Computed values

A15 niobium-germanium by r2SCAN+rVV10 => total magnetic moment per atom 0.12 μB per atom
VCl3 (vanadium(III) chloride) in R-3 by HSEsol => total magnetic moment per atom 0.50 μB per atom
rhodochrosite (MnCO3) in R-3c by r2SCAN+D3 (remark: D3 may have made this false; in its own antiferromagnetic order) => total magnetic moment per atom 0.00 μB per atom
LaV2Al20 in Fd-3m by vdW-DF-cx => total magnetic moment per atom 0.00 μB per atom